Calculated properties

According to DFT-r2SCAN, Au3Ag2Cu2Al2 (P3m1, no. 156) has a density of electronic states g(E) within roughly 0.2 eV on either side of the Fermi level of 0.266 states/eV per atom.